With r2SCAN, we obtain for an O vacancy near the interface of SiO2 on Si0.75Ge0.25(001) strained to Si (0.1 Å into the amorphous SiO2 from interface 1, total charge 0, reaction: Si-Si + HF → Si-F + H-Si) (remark: one path at one site in one model; not checked against measurements) an initial-state energy, E$_{IS}$, with the lone neutral site and HF in the gas phase as the energy zero of -0.13 eV, a transition-state energy relative to the isolated neutral site and gas-phase HF of 1.47 eV and an E$_{FS}$ − E(site⁰) − E(HF, gas) of -1.43 eV. Calculations on a regular Si-N bond near the interface of Si3N4 on the polar faces of GaN (1.1 Å into the amorphous Si3N4 from interface 2, the N face, (000-1), of GaN against Si3N4, total charge 0, reaction: Si-N + HF → Si-F + H-N) with HSE06 (remark: one path at one site in one model; the bonds that change differ from those named; may include a change elsewhere in the stack; not checked against measurements) yield an initial-state energy, E$_{IS}$, with the lone neutral site and HF in the gas phase as the energy zero of -0.32 eV, a transition-state energy relative to the isolated neutral site and gas-phase HF of 2.55 eV and an E$_{FS}$ − E(site⁰) − E(HF, gas) of -0.70 eV. With r2SCAN, we obtain for a pristine Zn–O bond near the a-SiO$_2$/a-InGaZnO$_4$ interface (structural model 2) (0.1 Å into the amorphous SiO2 from interface 1, total charge 0, reaction: Zn-O + HF → Zn-F + H-O) (remark: one path at one site in one model; may include a change elsewhere in the stack; not checked against measurements) an initial-state energy, E$_{IS}$, with the lone neutral site and HF in the gas phase as the energy zero of -0.02 eV, a transition-state energy relative to the isolated neutral site and gas-phase HF of 0.44 eV and an E$_{FS}$ − E(site⁰) − E(HF, gas) of -0.53 eV. With HSE06, we obtain for a regular Si-N bond near the interface of nitrided SiO2 on 4H-SiC(11-20) (0.8 Å into the 4H-SiC from interface 1, total charge 0, reaction: among the atoms of Si-N + HF, a step that breaks F-H and forms Si-F and N-H) (remark: one path at one site in one model; not checked against measurements) an initial-state energy, E$_{IS}$, with the lone neutral site and HF in the gas phase as the energy zero of 0.18 eV and an E$_{FS}$ − E(site⁰) − E(HF, gas) of 0.67 eV.